cubic NbSrF₆ [Fm-3m] by PBEsol (remark: doubtful: the average over energy may be far from the value at the Fermi level itself, and can even change the other way) → mean density of states in a window of roughly ±0.2 eV centred on EF 1.751 states/eV per atom